Calculated properties

| Crystal | Symmetry | System | Theory | Work function [eV] |
|---|---|---|---|---|
| Mo5C2(0 0 1) slab | C2/c | - | PBEsol | 4.12 |
| RuO3 | P6322 | (10-11) surface | r²SCAN | 6.90 |